First-principles data

compound & space group & case & theory & calculated E_gap [eV] \\
\hline
BaSrZr2O6 & Amm2 & +0.75% uniaxial strain along [010] & PBE0@PBE & 5.84 \\